We ran r²SCAN on the (0001) surface of Fe3SnGe (space group R-3m) (ending in 2 Sn over Fe3Ge) and found that its work function is 4.45 eV.

When a H_i center in Hg2ZnS3 (space group #36) is calculated with DD-RSH-CAM, the transition level above valence band (+1/0) is 1.59 eV and the transition level below conduction band (+1/0) is 0.00 eV.

When a random alloy of Ga0.633Au0.367Sb (space group F-43m) is calculated with r2SCAN+rVV10 (remark: Its Au was calculated without spin, though such an ion may have a moment. In our three tests the state with spin was the lower, so these values may be a wrong state's), the mean nearest neighbour distances (Ga–Sb) is 2.64 Å and the mean nearest neighbour distances (Au–Sb) is 2.65 Å.

We ran r2SCAN with HSE06 band edges on Ti on Ta's site in Ba2YTaO6 (space group I4/m) and found that its transition level above valence band (+1/0) is 0.95 eV, its transition level below conduction band (+1/0) is 4.11 eV, its transition level above valence band (0/-1) is 0.98 eV, its transition level below conduction band (0/-1) is 4.08 eV, its transition level above valence band (-1/-2) is 5.00 eV and its transition level below conduction band (-1/-2) is 0.07 eV.

When the (001) facet of AgCd2GaS4 (space group #121) (top layer half a layer of Cd, then 2 S, from the bulk band edges) is calculated with r²SCAN, the ionization energy is 5.60 eV.

When the (111) surface of HfNiIrAl (space group F-43m) (ending in half a plane of Ni over Hf) is calculated with r²SCAN, the work function is 3.57 eV.

When a N_O center in tetragonal rutile stannic oxide is calculated with HSE (remark: N_O(+5) can rearrange into a lower defect; N_O(+5) may not be converged; N_O(+4) may not be converged; the host may rearrange around N_O(+4); the host may rearrange around N_O(+5)), the transition level above valence band (+5/+4) is 0.32 eV and the transition level below conduction band (+5/+4) is 2.53 eV.

We ran r2SCAN+rVV10 with HSE06 band edges on a Se_Mo center in 3R-molybdenum diselenide and found that its transition level above valence band (+1/0) is 0.03 eV, its transition level below conduction band (+1/0) is 1.38 eV, its transition level above valence band (0/-1) is 0.65 eV, its transition level below conduction band (0/-1) is 0.76 eV, its transition level above valence band (-1/-2) is 1.17 eV and its transition level below conduction band (-1/-2) is 0.24 eV.

We ran HSE on the (110) surface of Ag2Al2Te3S (space group C2) (ending in Ag over Te, from the bulk band edges) and found that its ionization energy is 5.70 eV.

When the (010) surface of Na2Cu(SO4)2·2H2O (space group P21/c) (ending in H over O, from the bulk band edges) is calculated with r²SCAN, the ionization energy is 6.58 eV.

When diffusion of interstitial indium in aluminum nitride (AlN) (wurtzite, charge state +1) is calculated with CCSD(T) embedded in RPA+ (remark: r2SCAN's barrier changed by +0.47 eV from the smaller supercell to the larger, so it may not be converged in the cell's size; r2SCAN's value in the smaller cell, where this and the later corrections are taken, differs from the larger cell's by 0.49 eV; this method missed its lab check), the migration barrier (within the (0 0 1) plane) is 0.48 eV.

When a V_Ca-V_Ca pair in calcium fluoride (CaF2) (space group #225) is calculated with r²SCAN (remark: the host may rearrange around v_Ca–v_Ca(0); the host may rearrange around v_Ca–v_Ca(-1)), the transition level above valence band (0/-1) is 0.44 eV.